DFT results

## Ga2VO4 (Imma)
r2SCAN results
formation energy: -2.14 eV per atom

## Na2MgGeO4 (I-4), neutral O vacancy defect (Vac_O), O-rich
HSE06 results
formation energy: 4.53 eV